Computed values

crystal	symmetry	system	method	remark	result
ZrSnSe4	I-4, no. 82	+3% biaxial strain in the (001) plane, other dimensions held	GLLB-SC	-	electron band mass 0.61 m₀
SiGe	R-3m	-	Tersoff (force field)	-	V/N 21.3 Å^3/atom
Al2AuInP4	Pmm2, no. 25	-2.4% uniaxial strain along [010]	DFT (PBEsol)	-	calculated band gap 0.00 eV
AlB2-type LuB2	P6/mmm	-	r2SCAN meta-GGA	-	density of states within about 0.2 eV of the Fermi energy 0.260 states/eV per atom; average electron speed at the Fermi level 7.289 10⁵ m/s
Cs2FCl	R-3m, no. 166	+1.2% biaxial strain in the (0001) plane	DFT (PBEsol)	without LO-TO splitting	top zone-centre optical mode 169 cm-1
ScGaAlN3	P3m1	-	DFT (PBE)	-	electron band mass 0.47 m₀
ordered W0.5Mo0.5Te2	P-6m2, no. 187	-0.5% biaxial strain in the (0001) plane	DFT-LDA	-	E_strained − E_unstrained 0.713 meV/atom; average in-plane stress (tensile positive) -0.871 GPa
ordered PdGe0.5Si0.5	Cm, no. 8	on the lattice of Ni2GeSi	DFT-LDA	-	density of states within about 0.4 eV of the Fermi energy 0.203 states/eV per atom